Calculated properties

When interstitial Se (Se_i) in ZnSe (charge-state-specific ground-state geometry) is calculated with HSE06 (remark: not checked against measurements), the transition level above valence band (+1/0) is 0.42 eV, the pressure coefficient of the transition level's height above the valence band (+1/0) is -23 meV/GPa and the pressure coefficient of the transition level's depth below the conduction band (+1/0) is 95 meV/GPa.
When an In atom (bonded to 6 O at 2.08 to 2.33 Å) in amorphous indium zinc oxide with an atomic In:Zn ratio of 5:1 (quenched, defect-free, sample ID 6) is calculated with HSE06 on r2SCAN geometries (remark: such values missed their lab check, which had only other elements; a learned potential made the glass), the quadrupole coupling C_Q of ¹¹⁵In is -194 MHz.
When AlClF2 on the mixed aluminum/ruthenium-terminated RuAl (110) surface is calculated with detailed balance with unit sticking on optB88-vdW//rev-vdW-DF2 (remark: the same calculation in rev-vdW-DF2 missed its lab check on binding energies; some starts fell apart, so it may be short-lived), the log10 of the desorption rate constant in s⁻¹ (200 °C) is -4.0, the log10 of the desorption rate constant in s⁻¹ (300 °C) is -0.4 and the log10 of the desorption rate constant in s⁻¹ (400 °C) is 2.1.
When Sb incorporated on the B sublattice (Sb_B) in TaB2 [P6/mmm, no. 191] is calculated with PBEsol on r2SCAN geometries (remark: not checked against measurements), the solution energy (against bulk Sb and bulk B) is 10.49 eV.
We ran r2SCAN on Hf at the Mo(110)/α-quartz SiO2(0001) coincidence interface with O-terminated SiO2 (substituting on the most compressed Mo site, one solute atom per 1.19 nm², matched at 17:6 surface cells, rotated by 4.7°, SiO2 strained by -0.9% and -4.3%) (remark: not checked against measurements; an idealized interface, with no sites tried inside the SiO2; the partner has distorted) and found that its segregation energy from a substitutional site in bulk Mo (negative if bound) is -1.51 eV.
We ran PBEsol + Kubo-Greenwood on randomly placed Re atoms on Cu sites in CuAl2 [I4/mcm] (11.9 per 100 lattice sites, or 36% of the Cu sites, atoms at rest, averaged over directions) (remark: not fully relaxed) and found that its residual resistivity is 100 μΩ cm and its residual resistivity per defect concentration is 8.4 μΩ cm per % of sites.
When the reaction N-SiH(NMe2)2* + NH2 → N-SiH(NMe2)(NMeCH2)* + NH3 (hydrogen abstraction by a radical; following N-H* + SiH(NMe2)3 → N-SiH(NMe2)2* + HNMe2; the grafted Si is bonded to one NH of the surface) on β-Si3N4(0001) with NH2 at 6.0 × 10¹⁴ cm⁻² and NH at 6.0 × 10¹⁴ cm⁻² (1.50 nm² supercell) is calculated with HSE06-D3(BJ)//r2SCAN+rVV10, the lowest unoccupied level of the slab (after the step, with any gaseous product gone, relative to vacuum) is -0.94 eV.
When Mg on B's site in h-BN [P63/mmc] (net spin 2 μB at charge +1 and 1 μB at charge 0) is calculated with HISS (remark: it has rearranged away from the named sites; such values missed their lab check), the emission width at 0 K (electron capture at charge +1) is 0.57 eV.
When the N-N pair (N_O–N_O) in InGaZnO4 [P2/m, no. 10] (Ga and Zn ordered in rows, charge -1, spin 1/2, on the O site with 2 Ga and 2 Zn at a mean 2.03 Å and the O site with 2 Ga and 2 Zn at a mean 2.03 Å, about C1 symmetry, nucleus: O with 2 Ga at 1.87 to 2.19 Å and 2 Zn at 1.97 Å, 2.77 Å from the atom with the most spin) is calculated with HSE06, the isotropic ¹⁷O hyperfine coupling a is -13.7 MHz, the axial ¹⁷O hyperfine coupling b (A∥ = a + 2b) is -5.60 MHz, the net spin on the atom (in its Voronoi cell) is 0.030 electrons, the net s spin on the atom (in its PAW sphere) is 0.002 electrons and the net p spin on the atom (in its PAW sphere) is 0.026 electrons.
We ran optB88-vdW//rev-vdW-DF2 on the loss of one H atom from adsorbed IrH(CO)4 to the Ir(111) surface, leaving Ir(CO)4* and H*, at a CO precoverage of 5.8 per nm² (surface cell area 1.03 nm²) (remark: the same calculation in rev-vdW-DF2 missed its lab check on clean surfaces' barriers; the layer rearranges into a higher form than its reference, and a lower one may exist; an adsorbed state may be short-lived; it may split as it lands; only an estimate, as no saddle converged) and found that its activation barrier from the adsorbed reactant is 0.19 eV.
We ran r2SCAN on Ge migration by the vacancy mechanism in Ti2CN [I41/amd] (an ordered alloy, on Ti's site, paired with a vacancy of Ti) (remark: not checked against measurements; activation energies built on it missed their lab check) and found that its migration barrier (in all three dimensions) is 3.93 eV and its top of the highest hop in which the guest moves (above the lowest guest-vacancy pair) is 1.74 eV.
We ran r2SCAN on r2SCAN+rVV10 geometries on a C atom (in C5H4; bonded to 2 C, and to 3 Rh of the surface) of the adsorbed product of the step C5H5* → C5H4* + H* (earlier: Cp is adsorbed alone) on bare Rh(111) slab (at a coverage of 1.01/nm²) (remark: the product may have lower forms) and found that its Bader charge of C (ground state) is -0.20 e, its Bader charge of C (with the core hole, counting its charge) is -0.97 e and its adsorbate's gain of Bader electrons with the core hole (which overstates the charge transfer) is 1.04.
When a Zn atom (bonded to 4 O at 1.93 to 2.04 Å) (the higher in coupling of 2 such) in amorphous In-Ga-Zn oxide (In:Ga:Zn = 1:2:1) (defect-free, quenched sample 5) is calculated with r2SCAN (remark: such values missed their lab check; a learned potential made the glass), the quadrupole coupling C_Q of ⁶⁷Zn is 13.5 MHz and the field-gradient asymmetry η is 0.61.
We ran PBEsol ΔSCF on r2SCAN+rVV10 geometries on a C atom (bonded to 3 H and C) of intact adsorbed acetic acid on Al2O3(1-102) (α phase, hydroxylated, terminal OH: 4.1 nm⁻², bridging OH: 4.1 nm⁻²) (at a coverage of 0.82/nm²) (remark: not checked against measurements; a bond of the surface opens) and found that its core-level C 1s binding-energy shift (relative to C bonded to 3 H and C in gaseous AcOH) is -1.60 eV.
When Pd at a substitutional site (Pd_C) in cubic diamond (C) (net magnetization 2 μB (q = 0), 3 μB (q = -1)) is calculated with HSE06 (remark: the spin is unsure; such energies were too low in their lab check), the vertical emission energy if radiative (electron capture at charge 0) is 1.64 eV, the vertical photoionization energy (electron release from charge -1) is 2.05 eV, the vertical emission energy if radiative (hole capture at charge -1) is 3.24 eV and the vertical photoionization energy (hole release from charge 0) is 3.66 eV.
When a shorted capacitor of polar (Pca21) Hf0.5Zr0.5O2 (111) between Ir(111) electrodes (6 cation planes thick, ordered alloy, fcc Ir strained to fit the film, abrupt single-domain model, polarization counted from cubic fluorite, with 1/2 N added for each outermost cation at its top interface, polarized toward the top interface, at the interface that the polarization points toward) is calculated with r2SCAN+rVV10 (remark: not checked against measurements), the areal density of contacts from the film's Hf to the electrode's Ir is 13.3 per nm², the shortest length of contacts from the film's Hf to the electrode's Ir is 2.86 Å, the mean length of contacts from the film's Hf to the electrode's Ir is 3.40 Å, the areal density of contacts from the film's Zr to the electrode's Ir is 13.3 per nm², the shortest length of contacts from the film's Zr to the electrode's Ir is 3.05 Å and the mean length of contacts from the film's Zr to the electrode's Ir is 3.39 Å.